Ag<sub>4</sub>Au<sub>7</sub>Pd [P-1, no. 2], neutral Ag vacancy (next to 3 Ag and 9 Au), 24 atoms per supercell by DFT (LDA) -> mean density of states in a window of roughly ±0.4 eV centred on E<sub>F</sub> 0.295 states/eV per atom
In<sub>3</sub>La<sub>3</sub>Rh<sub>2</sub> [P-62m, no. 189] by WC -> mean density of states in a window of roughly ±0.4 eV centred on E<sub>F</sub> 0.726 states/eV per atom
Ag<sub>4</sub>BaMg<sub>2</sub> [I4/mmm, no. 139], neutral Ba vacancy, 28 atoms per supercell by DFT-PBEsol -> mean density of states in a window of roughly ±0.4 eV centred on E<sub>F</sub> 0.365 states/eV per atom
C15 Co<sub>2</sub>Ti [Fd-3m, no. 227], In atom occupying a Ti lattice site, 1 out of 8 by DFT-HSE06 -> mean density of states in a window of roughly ±0.4 eV centred on E<sub>F</sub> 0.833 states/eV per atom
Ta2W3 [R-3m], neutral W vacancy (next to 4 Ta and 4 W), 35-atom cell by DFT (LDA) -> mean density of states in a window of roughly ±0.4 eV centred on E<sub>F</sub> 0.583 states/eV per atom
Co4Ni3 [P63/m] by DFT-r2SCAN -> mean density of states in a window of roughly ±0.4 eV centred on E<sub>F</sub> 0.878 states/eV per atom, degree of spin polarisation around E<sub>F</sub> -68.28 %, largest atomic spin magnetic moment 1.932 μ_B
CaAu2In [Fm-3m], neutral Ca-on-Au antisite, 32-atom cell by AM05 -> mean density of states in a window of roughly ±0.4 eV centred on E<sub>F</sub> 0.406 states/eV per atom
Ca2Au4InAl3 [P-4m2], neutral Ca interstitial, 30-atom cell by r2SCAN+SOC -> mean density of states in a window of roughly ±0.4 eV centred on E<sub>F</sub> 0.393 states/eV per atom
Bi<sub>2</sub>La<sub>6</sub>Zn [P-62m, no. 189] by r2SCAN+D4+SOC -> mean density of states in a window of roughly ±0.4 eV centred on E<sub>F</sub> 1.268 states/eV per atom
B<sub>4</sub>Co<sub>3</sub>Fe [Pm, no. 6], neutral Fe vacancy, 32 atoms per supercell by DFT-r2SCAN -> mean density of states in a window of roughly ±0.4 eV centred on E<sub>F</sub> 0.416 states/eV per atom, degree of spin polarisation around E<sub>F</sub> -12.66 %, cell spin magnetic moment 2.041 μ_B, largest atomic spin magnetic moment 1.746 μ_B
Ti10AuSb5 [C2] by AM05 -> mean density of states in a window of roughly ±0.4 eV centred on E<sub>F</sub> 0.973 states/eV per atom
C<sub>7</sub>TiZr<sub>6</sub> [C2/m, no. 12], Hf atom occupying a Zr lattice site (site 1 of 3), 1 out of 18 by DFT-r2SCAN -> mean density of states in a window of roughly ±0.4 eV centred on E<sub>F</sub> 0.143 states/eV per atom
SiTeV [P4/nmm, no. 129], I atom occupying a Te lattice site, 1 out of 8 by r2SCAN+D3(BJ) -> mean density of states in a window of roughly ±0.4 eV centred on E<sub>F</sub> 0.571 states/eV per atom
CaRh<sub>3</sub>Sn<sub>2</sub> [P6mm, no. 183] by DFT-HSE06 -> mean density of states in a window of roughly ±0.4 eV centred on E<sub>F</sub> 0.358 states/eV per atom
A15 Ta3Au [Pm-3n], Y substituting for Ta, 1 in 24 by DFT-PBEsol -> mean density of states in a window of roughly ±0.4 eV centred on E<sub>F</sub> 1.043 states/eV per atom
GeMn<sub>4</sub>Si<sub>3</sub> [R3, no. 146] by DFT-HSE06 -> mean density of states in a window of roughly ±0.4 eV centred on E<sub>F</sub> 0.280 states/eV per atom, degree of spin polarisation around E<sub>F</sub> -16.51 %, largest atomic spin magnetic moment 2.655 μ_B